First-principles data

Compound	Symmetry	System	Functional	Volume [Å³ per atom]
niobium molybdenum nitride NbMoN₂	P3̄m1	-2% biaxial strain in the (0001) plane	r2SCAN	10